DFT results

Calculations on Prussian blue analogue CsMnCr(CN)6 with r2SCAN yield a V/N of 21.0 Å^3/atom. Calculations on BaTc2Bi2 [I4/mmm] with r²SCAN+rVV10 yield a largest local moment of 1.40 μB, a spontaneous magnetization of 0.00 T, a modulus of the electron spin polarization P(EF) of 0.0 % and an energetic preference for ferromagnetism over the lowest-lying alternative ordering of -9 meV per magnetic atom. With r²SCAN+rVV10, we obtain for monoclinic NbI2Br2 [Cm] a density ρ of 5.09 g/cm³ and an E_coh of 3.33 eV/atom. With PBE, we obtain for tetragonal PrPtSi [I4_1md] (remark: 4f moments left out) a net magnetization of 0.00 μB per atom. Calculations on orthorhombic ZnAl2Sb2Te [Imm2] with HSEsol yield a calculated minimum vertical gap between the valence and conduction bands of 2.26 eV, a density ρ of 4.76 g/cm³ and a decomposition energy (negative if stable) of 20 meV atom⁻¹. Calculations on orthorhombic Na3AgO2 [Ibam] with PBEsol, quasi-harmonic to first order yield a mean linear thermal expansivity at 300 K calculated with the PBEsol functional of 23.7 ppm/K and a PBEsol Grüneisen parameter γ at 300 K of 1.46. With r²SCAN+U+rVV10, we obtain for MoBrCl3 [P-1] a largest local moment of 1.43 μB, a spontaneous magnetization of 0.00 T and an energetic preference for ferromagnetism over the lowest-lying alternative ordering of -3 meV per magnetic atom. With PBE, we obtain for tetragonal VFe5AlSi [P4/nmm] a density ρ of 7.11 g/cm³, a decomposition energy (negative if stable) of 16 meV atom⁻¹, an E_coh of 5.10 eV/atom and a density of states at the Fermi level of 0.63 per eV per atom. With HSE06, we obtain for cubic Rb2LiAlF6 [Fm-3m] a calculated electronic band gap of 9.74 eV. Calculations on La2Pt [R-3m] with r2SCAN yield a V/N of 33.5 Å^3/atom. With r2SCAN, we obtain for Co5Ni3B7 [Imm2] a largest local moment of 0.96 μB, a spontaneous magnetization of 0.00 T, a modulus of the electron spin polarization P(EF) of 0.0 % and an energetic preference for ferromagnetism over the lowest-lying alternative ordering of -9 meV per magnetic atom. Calculations on tetragonal Nb2MoBe2 [P4/mbm] with r2SCAN yield a bulk modulus B of 194 GPa. Calculations on trigonal Ag4Ni5O10 [P3m1] with r2SCAN yield a net magnetization of 0.21 μB per atom. With HSE06, we obtain for SrF2 [P42/mnm] a ΔHf of -3.98 eV/atom. Measurements on SrF2 (Fm-3m) find a formation enthalpy of -1217 kJ/mol (298.15 K). With r2SCAN, we obtain for hexagonal LuIrSn [P-62m] a ΔHf of -0.89 eV/atom. With r2SCAN, we obtain for orthorhombic LaIr3PtBe4 [Imm2] (spin-restricted) a density ρ of 12.47 g/cm³, an E_coh of 5.77 eV/atom and a density of states at the Fermi level of 0.399 per eV per atom. With r²SCAN+U, we obtain for BeCrCl4 [P42/mcm] a calculated minimum vertical gap between the valence and conduction bands of 2.98 eV. Calculations on trigonal Na3Zr2Sn2N5 [P3m1] (ion: Na, by: vacancy) with the learned potential PET-MAD (on structures that it relaxed and DFT didn't) yield an activation energy for Na vacancy hopping (machine-learned force field) of 0.15 eV. With r²SCAN+U+V (U and V by linear response), we obtain for monoclinic Ba2MnIF5 [C2/m] (element: Mn) a maximum atomic moment m_max within r²SCAN+U+V of 4.19 μB. Calculations on NiMn2O4 [Imma] with PBE+U yield a net magnetization of 0.86 μB per atom. Measurements on NiMn2O4 (phase not stated) find a saturation moment per atom of 0.25 μB (4.2 K, cation distribution parameter y = 0.93). Calculations on orthorhombic Li3MnCu2 [Pmmn] with r2SCAN yield a ΔHf of 0.06 eV/atom. Calculations on IrTeI [P21/c] with r²SCAN+rVV10 yield a calculated electronic band gap of 0.52 eV. With r2SCAN, we obtain for cubic Eu3BiN [Pm-3m] a bulk modulus B of 55 GPa. Calculations on tetragonal PbMn15O16 [I-42m] with r²SCAN+U yield a density ρ of 4.91 g/cm³ and a decomposition energy (negative if stable) of 32 meV atom⁻¹. Calculations on hexagonal CsMgBi [P6_3/mmc] with r²SCAN+rVV10 yield a bulk modulus B of 20 GPa. Calculations on PbPdF4 [I4/mcm] with PBE yield a V/N of 16.4 Å^3/atom. Calculations on orthorhombic Tl2PdSe2 [Pbam] with r²SCAN+rVV10 yield a density ρ of 8.82 g/cm³, a decomposition energy (negative if stable) of -4 meV atom⁻¹, an E_coh of 3.34 eV/atom and a density of states at the Fermi level of 0.08 per eV per atom. Calculations on hexagonal BaAgSb [P6_3/mmc] with r2SCAN yield a density ρ of 6.38 g/cm³, a decomposition energy (negative if stable) of -118 meV atom⁻¹ and an E_coh of 3.42 eV/atom. Calculations on Heusler Fe2MnSi with PBE yield a decomposition energy (negative if stable) of -2 meV atom⁻¹, an E_coh of 4.91 eV/atom and a density of states at the Fermi level of 0.78 per eV per atom. Calculations on hexagonal SrP2N4 [P6_322] with r2SCAN yield a V/N of 12.4 Å^3/atom. With PBE, we obtain for cubic GdRhPdSn [F-43m] a ΔHf of -0.74 eV/atom. Calculations on cubic BaMnF3 [Pm-3m] with r²SCAN+U yield a V/N of 17.3 Å^3/atom.